Simulation summary

According to r²SCAN+rVV10, CsErGeSe3 (P21/m, #11) has an electron effective mass along b of 0.16 m_0, an effective electron mass at 4° to the a direction of 2.2 m_0 and an electron effective mass in a direction tilted 4 degrees from the perpendicular to the ab plane of 21 m_0. According to r²SCAN, Mg2Si (P4/nmm, #129) has a NN Mg–Si separation of 2.67 Å. At the r²SCAN level, Sc6InAs2Se3 (C2/m) shows an interband part of Im ε(ω) at a photon energy of 0.5 eV of 27, an interband part of Im ε(ω) at a photon energy of 0.75 eV of 18, an interband part of Im ε(ω) at a photon energy of 1 eV of 17, an interband part of Im ε(ω) at a photon energy of 1.25 eV of 15, an interband part of Im ε(ω) at a photon energy of 1.5 eV of 13 and an interband part of Im ε(ω) at a photon energy of 2 eV of 10. At the r²SCAN level, LaRh2Zn4 (P42/mnm, #136) shows a real part of the relative permittivity at 633 nm of -2.8 and an ε_2 at 633 nm of 20.